First-principles data

BaCu2SeS [I4mm] by r2SCAN → magnitude of negative relative to positive mode contributions to the thermal expansion coefficient at 300 K (r2SCAN) 0.0 %